Simulation summary

PBEsol+DMFT gives cubic Fe3LiC in Pm-3m a largest paramagnetic-state d-shell local moment at long times of 1.220 μ_B, a largest instantaneous d-shell magnetic moment of 2.064 μ_B and a quasi-particle mass in units of the bare band mass of 3.231.
SevenNet-l3i5 (machine-learned potential) predicts that orthorhombic SnGa2MgN4 in Pmm2 (-1.2% [010] uniaxial strain) has a volume of 13.0 A^3/atom.
hybrid DFT (HSE06) gives Ba4SSe3 in Cmmm a volume of 35.5 A^3/atom.
MACE-MPA-0 (machine-learned potential) gives rhombohedral InAlMgSiO6 in R3 a minimum optical phonon frequency ω_min at the Γ point (imaginary modes negative) of 183.8 cm⁻¹.
DFT (LDA) predicts that tetragonal NbNaO3 in P4mm has a computed bandgap of 1.70 eV. When NbNaO3 (orthorhombic perovskite, Pbcm) is measured, the band gap is 3.45 eV.
HISS gives monoclinic C7F5N in Pc a computed bandgap of 5.28 eV.
DFT-PBEsol gives orthorhombic Mg2SbAs3 in Cmc21 a CBM effective mass of 0.36 m0.
DFT (r2SCAN) gives tetragonal TaRb2FrTe4 in P-42c (P222 atomic arrangement with 33% mixed pairs) a computed bandgap of 1.70 eV.